Relaxed structures from a DFT study of these cases:
- Si on Ga's site with added H near the interface of Al2O3 on cation-terminated In0.5Ga0.5As(001)
- Si on Ga's site near the interface of Al2O3 on cation-terminated In0.5Ga0.5As(001)

They can include metastable forms and reference structures, such as a clean host or a free molecule. Learned potentials proposed many of the starting structures, and made any amorphous part.

A periodic cell (Al58As48Ga28H2In28O98), relaxed in r2SCAN:
262
Lattice="11.849 0 0 0 11.7451 0 0.4268 0.5867 31.418" pbc="T T T"
In 6.531 5.631 0.017
In 0.458 0.122 0.057
Ga 9.098 3.141 0.095
O 7.896 10.615 0.115
Ga 2.661 3.309 0.231
In 11.438 6.61 0.266
In 6.145 0.069 0.449
Ga 8.984 9.286 0.838
Ga 2.911 9.181 0.858
As 4.397 4.731 1.508
As 7.664 1.813 1.657
As 10.272 4.712 1.655
As 7.552 7.47 1.738
As 1.696 1.665 1.821
As 1.562 7.467 1.822
As 10.563 10.777 1.884
As 4.443 10.628 2.002
In 0.066 3.215 3.117
In 5.941 3.267 3.079
Ga 9.04 0.364 3.222
Ga 3.125 6.078 3.18
Ga 8.903 6.074 3.239
In 6.019 8.958 3.281
In 0.1 9.111 3.317
Ga 3.027 0.344 3.392
As 1.718 4.624 4.624
As 7.665 10.529 4.617
As 4.488 1.788 4.717
As 10.335 1.829 4.712
As 7.548 4.622 4.692
As 4.361 7.577 4.727
As 10.322 7.561 4.674
As 1.713 10.536 4.792
In 6.068 0.23 6.128
In 0.126 6.11 6.11
Ga 8.985 9.063 6.13
In 11.914 0.297 6.166
Ga 3.065 3.205 6.154
Ga 8.95 3.216 6.183
In 6.003 6.124 6.174
Ga 3.055 9.062 6.226
As 1.698 1.744 7.626
As 7.629 1.704 7.641
As 4.414 4.651 7.643
As 10.363 4.666 7.611
As 1.685 7.569 7.642
As 7.615 7.614 7.616
As 4.458 10.534 7.629
As 10.34 10.522 7.614
Ga 8.999 0.237 9.104
Ga 3.07 0.256 9.067
In 6.02 3.173 9.098
In 11.94 3.193 9.115
Ga 3.056 6.106 9.103
Ga 9.006 6.143 9.058
In 11.918 9.038 9.091
In 6.022 9.058 9.123
As 7.654 4.666 10.515
As 1.696 10.515 10.51
As 4.419 1.706 10.559
As 10.375 1.687 10.586
As 1.683 4.675 10.588
As 4.435 7.543 10.573
As 10.358 7.552 10.587
As 7.636 10.517 10.577
In 6.058 0.277 12.028
Ga 3.046 3.177 12.009
Ga 9.009 3.215 11.998
In 6.085 6.1 12.039
Ga 3.021 9.02 11.964
Ga 8.986 9.021 12.029
In 11.957 6.116 12.119
In 11.993 11.949 12.054
As 4.427 10.458 13.365
As 1.717 1.727 13.504
As 7.622 1.81 13.465
As 4.459 4.617 13.464
As 10.333 10.485 13.476
As 10.396 4.574 13.559
As 7.665 7.549 13.557
As 1.668 7.667 13.573
Ga 3.11 11.909 14.814
Ga 9.072 0.38 14.855
Ga 3.118 6.127 14.863
In 5.959 9.035 14.905
In 6.015 3.194 15.035
Ga 9.016 6.015 15.02
In 11.849 2.973 15.11
In 11.801 9.043 15.105
As 1.86 4.529 16.245
As 7.587 10.651 16.156
As 1.621 10.698 16.335
As 4.561 1.423 16.381
As 4.473 7.505 16.445
As 7.704 4.538 16.544
As 10.491 1.3 16.586
As 10.374 7.396 16.653
Ga 2.834 8.965 17.508
Ga 3.121 2.902 17.617
Ga 8.805 9.109 17.555
In 6.481 6.46 17.802
Ga 9.049 2.729 17.907
In 0.552 5.959 17.909
In 6.371 12.049 18.052
O 1.467 7.842 18.204
O 7.347 8.244 18.427
O 1.606 2.23 18.542
In 1.595 11.862 18.754
O 7.923 1.501 18.885
O 4.357 3.331 18.945
H 9.742 3.677 18.928
O 2.904 10.028 19.078
O 8.757 10.238 19.134
O 3.426 6.033 19.51
O 3.721 0.733 19.671
O 0.683 4.77 19.688
Al 0.965 8.429 19.749
O 5.788 10.5 19.672
Al 4.626 4.841 19.777
O 6.114 5.846 19.798
O 11.321 9.329 19.817
Al 7.227 9.415 19.777
Al 1.127 3.083 20.006
Al 10.235 10.768 20.118
O 11.866 11.731 20.134
Al 4.054 10.828 20.184
Al 4.273 2.245 20.567
O 11.858 7.157 20.648
Al 8.043 1.501 20.701
O 6.251 2.159 20.841
O 11.496 2.581 20.795
O 2.297 8.338 20.92
Al 3.159 6.84 20.985
O 9.659 0.578 21.06
O 2.562 3.04 21.064
Al 0.475 5.602 21.222
O 7.17 8.306 21.203
O 8.561 3.137 21.442
O 4.778 4.029 21.368
Al 6.227 6.753 21.355
Al 10.899 8.497 21.455
O 9.537 9.747 21.511
Al 11.49 0.932 21.678
O 3.258 10.609 21.849
Al 10.298 3.341 21.899
Al 6.694 3.701 21.853
O 7.409 11.937 21.877
O 2.141 5.706 21.961
O 4.588 6.98 21.992
O 4.326 1.202 22.16
O 10.944 4.993 22.167
O 6.948 5.462 22.338
O 1.311 0.98 22.418
Al 3.071 4.136 22.429
Al 2.169 9.276 22.44
Al 6.024 1.101 22.549
O 9.829 7.485 22.483
Al 8.419 8.649 22.54
O 0.341 9.166 22.518
Al 9.028 11.481 22.768
Al 2.912 12.108 22.856
O 10.889 11.527 23.083
O 11.041 2.372 23.206
O 6.544 2.709 23.305
Al 10.281 6.089 23.46
O 1.619 3.807 23.607
O 2.863 8.125 23.626
O 4.167 4.796 23.685
O 8.521 10.016 23.732
Al 1.105 2.112 23.805
Al 3.805 6.598 23.813
O 7.57 7.718 23.845
O 8.859 1.199 23.894
Al 11.85 10.315 23.854
Al 7.303 6 24.021
O 1.83 10.39 24.08
O 8.975 5.206 24.215
O 6.196 0.473 24.335
O 2.841 1.343 24.366
O 11.757 6.41 24.408
Al 7.356 1.795 24.552
Al 1.183 5.153 24.732
Al 10.336 1.683 24.845
O 5.263 6.828 24.762
Al 2.413 9.016 25.094
Al 8.161 8.96 25.131
O 12.116 1.48 25.215
Al 5.052 4.708 25.236
O 6.818 4.81 25.228
O 11.033 9.586 25.23
O 2.635 5.975 25.256
O 6.35 9.564 25.411
O 9.471 7.589 25.547
Al 8.555 4.152 25.687
Al 11.408 7.806 25.7
O 10.252 3.368 25.751
Al 6.091 11.258 25.825
Al 3.723 1.503 25.891
Al 5.396 8.179 25.916
O 7.839 2.531 26.03
O 4.646 3.07 25.956
O 9.76 0.511 26.233
O 1.251 8.341 26.205
O 3.731 8.788 26.218
O 1.037 4.331 26.303
O 4.59 11.831 26.524
O 8.599 9.715 26.715
Al 10.288 10.529 26.696
Al 0.756 1.07 26.828
O 4.543 5.386 26.912
Al 2.631 5.126 27.02
O 11.149 6.585 27.033
Al 9.383 6.664 27.047
O 2.41 1.511 27.119
Al 11.419 3.678 27.074
O 6.588 7.487 27.086
O 12.106 11.197 27.052
O 8.742 5.047 27.237
O 6.96 12.066 27.187
Al 8.475 1.287 27.33
Al 2.607 8.118 27.595
Al 4.872 3.685 27.727
O 11.557 2.083 27.853
O 1.926 6.473 27.979
Al 7.64 8.844 28.048
Al 5.613 6.346 28.131
O 3.116 3.828 28.204
O 10.835 9.459 28.2
Al 5.434 12.121 28.343
O 4.927 2.107 28.45
Al 12.114 6.216 28.434
O 4.178 7.583 28.399
O 8.819 2.668 28.511
O 6.287 4.626 28.465
O 8.875 7.467 28.467
O 6.072 9.721 28.456
Al 12.218 10.432 28.61
Al 8.031 4.223 28.708
O 11.75 4.506 28.674
O 1.967 9.545 28.683
Al 3.095 1.969 28.755
O 9.25 12.047 28.781
O 3.729 11.915 29.139
Al 10.559 1.423 29.208
Al 5.199 8.577 29.437
Al 10.007 8.481 29.456
O 8.454 9.507 29.527
O 6.187 7.121 29.749
O 11.441 7.19 29.671
O 11.749 11.785 29.71
Al 3.032 10.491 29.76
Al 8.09 11.17 29.773
O 6.538 12.048 29.819
O 1.724 2.14 29.906
Al 0.638 3.544 30.007
O 8.335 4.748 30.424
O 10.891 2.684 30.554
O 4.179 9.391 30.584
H 4.125 3.253 30.671
O 1.491 4.656 31.058
O 10.474 8.821 31.175
O 2.142 10.793 31.244

A periodic cell (Al58As48Ga27H3In28O98Si), relaxed in r2SCAN:
263
Lattice="11.849 0 0 0 11.7451 0 0.4268 0.5867 31.418" pbc="T T T"
In 6.536 5.638 0.021
In 0.48 0.111 0.069
Ga 9.105 3.136 0.097
O 7.896 10.6 0.134
Ga 2.68 3.316 0.245
In 11.438 6.613 0.276
In 6.149 0.066 0.461
Ga 2.927 9.169 0.862
Ga 8.99 9.28 0.86
As 4.401 4.746 1.518
As 7.668 1.815 1.66
As 10.274 4.711 1.658
As 1.701 1.672 1.827
As 1.564 7.468 1.83
As 7.55 7.471 1.75
As 10.569 10.782 1.891
As 4.442 10.631 2.007
In 0.074 3.227 3.125
In 5.949 3.278 3.082
Ga 9.044 0.372 3.231
Ga 3.123 6.086 3.196
Ga 8.902 6.072 3.244
In 6.02 8.969 3.291
In 0.106 9.118 3.323
Ga 3.028 0.352 3.395
As 1.715 4.638 4.644
As 7.66 10.546 4.627
As 4.487 1.802 4.712
As 10.338 1.846 4.717
As 7.546 4.632 4.702
As 4.356 7.596 4.736
As 10.321 7.567 4.667
As 1.713 10.551 4.797
In 6.059 0.255 6.134
In 0.112 6.127 6.124
Ga 8.981 9.064 6.122
In 11.921 0.32 6.167
Ga 3.076 3.219 6.163
Ga 8.955 3.231 6.196
In 5.997 6.141 6.18
Ga 3.051 9.083 6.237
As 7.597 1.744 7.641
As 1.71 1.76 7.635
As 10.329 4.716 7.63
As 1.671 7.601 7.649
As 7.61 7.631 7.618
As 10.336 10.533 7.589
As 4.444 10.565 7.644
As 4.416 4.668 7.654
Ga 8.968 0.243 9.041
Ga 3.075 0.287 9.105
In 11.941 3.239 9.076
Ga 3.053 6.136 9.091
Ga 8.905 6.126 9.126
In 6.008 9.069 9.111
In 11.919 9.091 9.098
In 6.1 3.309 9.152
As 10.403 1.646 10.466
As 4.459 1.78 10.547
As 1.682 4.7 10.575
As 4.443 7.549 10.576
As 10.333 7.612 10.573
As 1.696 10.538 10.559
As 7.633 10.534 10.562
As 7.8 4.574 10.668
In 6.044 0.281 11.992
Ga 3.077 3.233 12
In 6.135 6.073 11.967
Ga 3.032 9.02 11.956
Ga 8.949 9.04 12.044
In 11.958 0.278 12.061
In 11.952 6.177 12.056
Ga 9.541 2.723 12.502
As 4.409 10.497 13.35
H 10.535 1.794 13.43
As 1.706 1.823 13.478
As 4.464 4.678 13.472
As 10.296 10.524 13.534
As 7.606 1.708 13.597
As 10.404 4.75 13.61
As 7.639 7.571 13.563
As 1.676 7.659 13.554
Ga 3.104 12.019 14.726
Ga 3.082 6.128 14.919
In 6.014 9.14 14.862
Si 8.99 12.011 14.911
In 5.956 3.214 15.053
In 11.944 3.221 15.067
Ga 9.013 6.118 15.083
In 11.808 8.99 15.087
As 1.626 10.712 16.189
As 4.501 1.457 16.349
As 7.528 10.766 16.288
As 4.517 7.592 16.377
As 10.342 1.534 16.45
As 7.659 4.556 16.543
As 1.807 4.696 16.479
As 10.402 7.436 16.713
Ga 2.913 9.075 17.407
Ga 8.807 9.114 17.517
Ga 3.079 2.912 17.635
In 6.422 6.465 17.795
In 0.46 0.457 18.023
Ga 8.867 2.795 17.974
O 1.542 8.019 18.145
In 6.078 0.427 18.294
In 0.57 6.176 18.299
O 7.384 8.198 18.373
O 1.607 2.134 18.575
O 7.85 1.498 18.928
O 4.349 3.342 18.944
H 9.746 3.616 18.954
O 2.816 10.046 19.086
O 8.762 10.192 19.12
O 3.368 6.031 19.51
O 4.327 0.724 19.606
Al 1.366 8.989 19.589
O 5.743 10.288 19.645
O 0.743 4.634 19.772
Al 4.589 4.854 19.782
O 6.076 5.855 19.787
Al 7.235 9.325 19.751
O 11.519 9.36 19.829
O 11.672 11.79 19.949
Al 1.165 2.963 20.071
Al 10.21 10.665 20.128
Al 4.047 10.808 20.141
O 11.837 6.985 20.471
Al 4.391 2.265 20.583
Al 8.034 1.49 20.751
O 11.484 2.519 20.823
O 6.295 2.219 20.896
O 2.3 8.338 20.945
Al 3.12 6.825 21
O 9.597 0.508 21.116
O 2.619 2.943 21.083
O 7.215 8.235 21.184
Al 0.483 5.531 21.253
Al 11.035 8.358 21.333
O 4.773 4.042 21.371
Al 6.223 6.733 21.358
O 9.617 9.557 21.406
O 8.59 3.115 21.492
Al 11.447 0.866 21.64
O 3.224 10.632 21.799
Al 10.318 3.303 21.947
Al 6.732 3.705 21.908
O 7.365 11.936 21.915
O 2.149 5.673 21.996
O 4.576 6.941 21.983
O 4.327 1.217 22.178
O 10.981 4.926 22.233
O 1.276 0.935 22.386
Al 3.092 4.09 22.436
O 6.951 5.455 22.354
O 9.924 7.406 22.461
Al 8.522 8.568 22.488
O 0.368 9.068 22.516
Al 2.187 9.261 22.468
Al 6.008 1.099 22.612
Al 9.004 11.505 22.806
Al 2.899 12.115 22.822
O 10.888 11.451 23.025
O 11.035 2.325 23.248
O 6.546 2.708 23.357
Al 10.299 6.047 23.492
O 1.63 3.755 23.605
O 2.909 8.109 23.631
O 4.186 4.755 23.698
O 8.576 9.976 23.664
Al 1.07 2.067 23.795
Al 3.833 6.565 23.809
O 7.634 7.699 23.821
Al 11.834 10.235 23.815
O 8.859 1.179 23.946
Al 7.281 6.004 24.048
O 1.821 10.344 24.065
O 8.968 5.187 24.236
O 6.194 0.468 24.374
O 2.821 1.293 24.361
O 11.779 6.37 24.436
Al 7.353 1.786 24.603
Al 1.207 5.115 24.727
O 5.32 6.822 24.719
Al 10.335 1.683 24.901
Al 8.2 8.946 25.091
Al 2.428 8.989 25.096
O 12.115 1.451 25.232
Al 5.065 4.631 25.24
O 6.821 4.786 25.246
O 2.655 5.95 25.247
O 11.045 9.56 25.232
O 6.379 9.549 25.384
O 9.498 7.567 25.548
Al 8.559 4.148 25.708
Al 11.429 7.775 25.704
O 10.262 3.364 25.779
Al 3.717 1.455 25.887
Al 5.423 8.164 25.89
Al 6.102 11.228 25.852
O 4.657 3.014 25.964
O 7.854 2.526 26.067
O 1.27 8.319 26.21
O 3.754 8.756 26.213
O 9.769 0.5 26.269
O 1.061 4.304 26.306
O 4.594 11.795 26.537
O 8.613 9.703 26.689
Al 10.307 10.509 26.697
Al 0.763 1.047 26.841
O 4.557 5.354 26.894
Al 2.645 5.105 27.02
O 11.163 6.567 27.049
O 2.418 1.486 27.125
Al 11.443 3.666 27.091
Al 9.398 6.653 27.053
O 6.594 7.471 27.075
O 12.119 11.173 27.06
O 6.97 12.053 27.203
O 8.744 5.045 27.253
Al 8.482 1.28 27.37
Al 2.623 8.094 27.596
Al 4.883 3.658 27.737
O 11.569 2.067 27.866
O 1.94 6.452 27.979
Al 7.646 8.839 28.03
Al 5.622 6.33 28.122
O 3.13 3.808 28.206
O 10.838 9.451 28.207
O 4.187 7.554 28.403
O 6.065 9.71 28.428
Al 5.438 12.095 28.358
O 4.937 2.084 28.467
O 8.811 2.666 28.535
O 6.288 4.613 28.472
Al 12.129 6.206 28.45
O 8.881 7.467 28.462
Al 12.231 10.41 28.618
Al 8.032 4.221 28.722
O 11.771 4.494 28.686
O 1.979 9.521 28.686
Al 3.104 1.949 28.761
O 9.26 12.05 28.819
O 3.732 11.896 29.146
Al 10.589 1.401 29.232
Al 5.21 8.563 29.427
Al 10.005 8.476 29.46
O 8.448 9.504 29.515
O 6.207 7.115 29.739
O 11.45 7.186 29.679
O 11.773 11.766 29.72
Al 3.04 10.469 29.765
Al 8.099 11.162 29.794
O 6.539 12.021 29.833
O 1.737 2.128 29.913
Al 0.656 3.535 30.024
O 8.341 4.753 30.434
O 10.908 2.674 30.566
O 4.194 9.375 30.584
H 4.141 3.256 30.685
O 1.508 4.652 31.065
O 10.467 8.816 31.179
O 2.151 10.774 31.249

A periodic cell (Al58As48Ga27H3In28O98Si, charge +1, net moment 1 μB), relaxed in r2SCAN:
263
Lattice="11.849 0 0 0 11.7451 0 0.4268 0.5867 31.418" pbc="T T T"
In 6.543 5.631 0.016
In 0.475 0.114 0.055
Ga 9.11 3.14 0.099
O 7.892 10.6 0.132
Ga 2.672 3.314 0.237
In 11.445 6.61 0.272
In 6.146 0.068 0.45
Ga 8.992 9.282 0.85
Ga 2.926 9.176 0.858
As 4.397 4.749 1.511
As 7.657 1.822 1.652
As 10.27 4.721 1.662
As 7.549 7.475 1.744
As 1.694 1.672 1.824
As 1.563 7.475 1.828
As 10.563 10.791 1.886
As 4.437 10.642 2.005
In 0.065 3.229 3.111
In 5.936 3.279 3.071
Ga 9.029 0.384 3.209
Ga 3.123 6.093 3.179
Ga 8.899 6.085 3.24
In 6.015 8.974 3.273
In 0.1 9.124 3.309
Ga 3.021 0.359 3.391
As 1.704 4.65 4.624
As 7.647 10.563 4.612
As 4.474 1.813 4.717
As 10.315 1.858 4.703
As 7.534 4.641 4.692
As 4.347 7.608 4.724
As 10.312 7.587 4.672
As 1.701 10.557 4.791
In 6.047 0.257 6.124
In 11.887 0.32 6.134
Ga 3.047 3.234 6.143
In 0.114 6.139 6.103
Ga 8.973 9.105 6.105
Ga 8.937 3.246 6.178
In 5.988 6.153 6.154
Ga 3.044 9.092 6.221
As 7.608 1.736 7.641
As 1.655 1.774 7.599
As 4.39 4.693 7.63
As 10.338 4.711 7.614
As 1.663 7.612 7.641
As 7.591 7.672 7.585
As 4.428 10.573 7.64
As 10.321 10.559 7.609
Ga 3.005 0.294 9.04
Ga 8.984 6.23 9.021
Ga 8.976 0.269 9.088
In 6.001 3.225 9.073
In 11.914 3.221 9.092
Ga 3.035 6.151 9.083
In 6.006 9.093 9.11
In 11.905 9.09 9.085
As 4.351 1.768 10.499
As 7.61 4.781 10.467
As 1.645 10.574 10.545
As 10.33 1.733 10.585
As 1.651 4.718 10.557
As 4.407 7.593 10.565
As 10.339 7.616 10.592
As 7.628 10.545 10.586
In 5.952 0.284 11.919
Ga 8.981 3.339 11.903
Ga 3.026 3.252 11.972
In 6.034 6.152 12.05
Ga 2.993 9.055 11.957
In 11.944 0.292 12.078
In 11.927 6.143 12.089
Ga 8.94 9.037 12.053
As 7.284 2.139 13.172
As 4.403 10.496 13.357
As 1.694 1.821 13.483
As 4.379 4.698 13.479
As 1.667 7.648 13.545
As 10.355 4.618 13.553
As 7.667 7.55 13.58
As 10.395 10.433 13.558
H 8.538 1.11 14.177
Ga 3.098 12.01 14.745
Ga 3.044 6.148 14.929
In 6.033 9.134 14.862
In 11.951 3.182 15.089
In 5.891 3.284 15.057
Ga 9.038 6.047 15.079
In 11.863 8.922 15.136
Si 9.253 11.819 15.094
As 1.653 10.685 16.21
As 4.517 1.46 16.344
As 7.548 10.762 16.297
As 4.537 7.574 16.379
As 7.664 4.522 16.545
As 1.779 4.697 16.484
As 10.464 1.475 16.564
As 10.397 7.395 16.721
Ga 2.942 9.05 17.43
Ga 8.806 9.089 17.534
Ga 3.09 2.909 17.645
In 6.441 6.443 17.811
Ga 8.886 2.769 17.988
In 0.566 0.398 18.11
O 1.554 8.002 18.146
In 6.076 0.443 18.328
In 0.556 6.171 18.332
O 7.382 8.186 18.387
O 1.643 2.129 18.6
O 7.868 1.48 18.931
O 4.364 3.341 18.941
H 9.759 3.623 18.942
O 2.818 10.038 19.095
O 8.775 10.179 19.122
O 3.382 6.024 19.512
O 4.317 0.722 19.606
Al 1.367 8.969 19.595
O 5.753 10.299 19.64
O 0.757 4.625 19.784
Al 4.6 4.847 19.793
O 6.089 5.844 19.794
Al 7.242 9.324 19.762
O 11.513 9.336 19.808
O 11.714 11.757 20.008
Al 1.178 2.956 20.091
Al 10.223 10.657 20.143
Al 4.05 10.804 20.154
O 11.85 6.974 20.472
Al 4.398 2.257 20.598
Al 8.046 1.477 20.763
O 11.49 2.507 20.82
O 6.304 2.204 20.889
O 2.308 8.327 20.946
Al 3.132 6.816 21.005
O 9.608 0.496 21.117
O 2.634 2.937 21.097
O 7.22 8.232 21.189
Al 0.496 5.522 21.269
Al 11.037 8.346 21.334
O 4.788 4.028 21.376
Al 6.234 6.726 21.368
O 9.625 9.546 21.41
O 8.599 3.105 21.487
Al 11.456 0.866 21.674
O 3.232 10.621 21.803
Al 10.326 3.295 21.947
Al 6.738 3.693 21.909
O 7.374 11.922 21.917
O 2.162 5.666 22.002
O 4.587 6.933 21.986
O 4.338 1.196 22.18
O 10.99 4.917 22.238
O 1.29 0.93 22.4
O 6.962 5.443 22.355
Al 3.101 4.084 22.451
O 9.93 7.393 22.459
Al 8.529 8.559 22.494
O 0.374 9.065 22.509
Al 2.193 9.251 22.471
Al 6.017 1.081 22.623
Al 9.009 11.495 22.818
Al 2.908 12.1 22.837
O 10.89 11.443 23.042
O 11.044 2.305 23.238
O 6.554 2.693 23.354
Al 10.306 6.04 23.498
O 1.636 3.751 23.611
O 2.915 8.1 23.634
O 4.197 4.749 23.702
O 8.582 9.965 23.669
Al 1.091 2.06 23.809
Al 3.839 6.558 23.817
O 7.638 7.687 23.82
Al 11.84 10.224 23.82
O 8.862 1.176 23.948
Al 7.294 5.991 24.049
O 1.829 10.337 24.063
O 8.977 5.175 24.235
O 6.202 0.457 24.38
O 2.834 1.291 24.368
O 11.788 6.365 24.436
Al 7.356 1.78 24.612
Al 1.214 5.111 24.736
O 5.324 6.809 24.729
Al 10.344 1.672 24.901
Al 8.203 8.935 25.096
Al 2.437 8.983 25.099
O 12.123 1.449 25.238
Al 5.073 4.635 25.248
O 6.831 4.776 25.248
O 11.051 9.549 25.234
O 2.665 5.943 25.253
O 6.384 9.538 25.386
O 9.502 7.555 25.545
Al 8.569 4.138 25.709
Al 11.436 7.769 25.707
O 10.27 3.355 25.773
Al 3.725 1.454 25.897
Al 5.427 8.155 25.897
Al 6.105 11.216 25.857
O 4.665 3.013 25.97
O 7.86 2.519 26.077
O 1.277 8.313 26.212
O 3.761 8.752 26.217
O 9.774 0.491 26.267
O 1.067 4.301 26.312
O 4.598 11.789 26.542
O 8.618 9.692 26.693
Al 10.312 10.5 26.7
Al 0.766 1.043 26.849
O 4.565 5.351 26.905
Al 2.652 5.101 27.028
O 2.422 1.485 27.13
Al 11.446 3.662 27.09
Al 9.404 6.646 27.055
O 11.169 6.563 27.05
O 6.601 7.464 27.08
O 12.121 11.168 27.062
O 6.972 12.045 27.203
O 8.758 5.032 27.255
Al 8.486 1.265 27.367
Al 2.627 8.092 27.6
Al 4.891 3.654 27.743
O 11.573 2.066 27.87
O 1.945 6.448 27.985
Al 7.652 8.829 28.034
Al 5.629 6.325 28.129
O 3.137 3.805 28.214
O 10.841 9.446 28.212
O 4.192 7.552 28.407
O 6.073 9.705 28.433
Al 5.438 12.09 28.356
O 4.942 2.08 28.471
O 8.844 2.654 28.544
O 6.301 4.604 28.476
Al 12.134 6.202 28.451
O 8.886 7.457 28.465
Al 12.229 10.412 28.623
Al 8.047 4.21 28.722
O 11.77 4.492 28.686
O 1.978 9.518 28.689
Al 3.108 1.948 28.765
O 9.255 12.035 28.813
O 3.733 11.896 29.15
Al 10.562 1.419 29.225
Al 5.212 8.562 29.431
Al 10.009 8.469 29.462
O 8.45 9.491 29.525
O 6.21 7.112 29.744
O 11.451 7.18 29.681
O 11.762 11.774 29.718
Al 3.04 10.468 29.764
Al 8.094 11.151 29.79
O 6.538 12.017 29.831
O 1.742 2.132 29.922
Al 0.654 3.535 30.022
O 8.348 4.749 30.434
O 10.908 2.678 30.574
O 4.196 9.376 30.587
H 4.147 3.257 30.692
O 1.5 4.655 31.069
O 10.473 8.813 31.183
O 2.147 10.776 31.247
